Calculated properties

Formula; Case; Functional; Remark; Result
SiO2 on Si(111); "Si atom (bonded to 4 O at 1.60 to 1.63 Å; 1.7 Å into the amorphous SiO2 from the interface) in a stack"; HSE06 ΔSCF; "atoms' shifts narrowly missed their lab check; one small model of the interface; the frozen core made Si's shifts 12% too large in test molecules; includes this model's interface dipole"; Si 2p chemical shift from the average binding energy in the bulk-like region of the elemental Si 3.32 eV
zinc-blende SiGe; complex of a hydrogen interstitial and a phosphorus atom occupying a germanium lattice site (H(i)–P(Ge)), an ordered alloy, charge 0, atom: Si with 1 H at 1.53 Å, 3 Ge at 2.37 Å and 1 P at 3.05 Å, 1.5 Å from the defect; HSE06 ΔSCF on r2SCAN geometries; "such values missed their lab check; one k-point can split like atoms by about 0.3 eV; the frozen core may make Si's shifts 10 to 20% too large; it gave Si-H's shift the wrong sign"; ΔBE(Si 2p) vs. defect-free bulk -0.20 eV